DFT results

- shorted parallel-plate capacitor made of (0001)-oriented WZ Al0.75Y0.25N and (111)-oriented, nitrogen-terminated HfN electrodes, abrupt single-domain model, film of 8 cation layers, zigzag-chain ordering of the minority cation, NaCl-type HfN coherently strained to the film, at the interface where P points from the electrode into the film: r2SCAN+rVV10 (remark: not checked against measurements; an electrode reconstructed; the film reconstructed here) number of contacts from film N to electrode Hf, normalized by interface area 10.7 per nm², min. contact length (film N to electrode Hf) 2.08 Å, average contact length d_avg from nitrogen in the film to hafnium in the electrode 2.14 Å, number of contacts from film Y to electrode N, normalized by interface area 2.7 per nm², min. contact length (film Y to electrode N) 2.28 Å, average contact length d_avg from yttrium in the film to nitrogen in the electrode 2.28 Å